DFT results

compound & symmetry & system & method & remark & result \\
\hline
Cs2RuBr5Cl & I4mm, #107 & - & hybrid DFT (HSE06) & - & calculated E_gap 1.61 eV \\
NiSi2 & Fm-3m, #225 & - & vdW-DF-C09 & - & lowest ω_opt(Γ) (< 0 if imaginary) 305.7 cm⁻¹ \\
Na3InI2Cl4 & P-1, #2 & (001) in-plane biaxial strain of +1% & DFT (r2SCAN) & - & average volume per atom 29.9 Å^3/atom \\
CdHgS2 & R3m & - & DFT (r2SCAN) & without LO-TO splitting & maximum zone-center phonon frequency (no LO-TO splitting) 291 cm⁻¹ \\
Ga2NAs & P-4m2, #115 & - & PET-OMat-S (machine-learned potential) & - & lowest ω_opt(Γ) (< 0 if imaginary) 61.96 cm⁻¹ \\
Cd2PbS2Se & P1 & - & DFT (LDA) & doubtful: it includes the strain energy of another functional's geometry & E_f -0.51 eV/atom \\
Y2Ir2In & Immm & -1.5% biaxial strain in the (100) plane & PET-OMAD-S (machine-learned potential) & - & strain energy 5.076 meV atom⁻¹; average in-plane stress (tensile positive) -2.629 GPa \\
Pb2Sn2Se2STe & Cm, #8 & - & DFT (r2SCAN) & - & E_f -0.49 eV/atom \\
Co7In & Fm-3m, #225 & - & TM & - & density of states N(E) averaged over approximately E_F ± 0.2 eV 0.868 states/eV per atom; spin polarisation of the electronic states near the Fermi level -55.46 %; maximum local spin moment 1.697 μB \\
ZrPdGe & P-62m & - & DFT (PBEsol) & - & elastic stiffness constant C33 224.1 GPa; elastic stiffness constant C44 99.78 GPa; Poisson's ratio (Hill) 0.314; longitudinal sound velocity v_l (polycrystalline) 5.380 km/s; polycrystalline transverse sound velocity 2.802 km/s; Debye characteristic temperature from elastic data 364.5 K \\
Y2Cu2In & Immm & - & PET-OMat-S (machine-learned potential) & - & average volume per atom 21.3 Å^3/atom \\
Ni3AuIn8 & Pm-3m & - & DFT (r2SCAN) & - & average volume per atom 20.6 Å^3/atom \\